When GaNbPt6 (P4/mmm) is calculated with DFT (r2SCAN), the N(E) within ~0.2 eV of E_F is 0.275 states/eV per atom.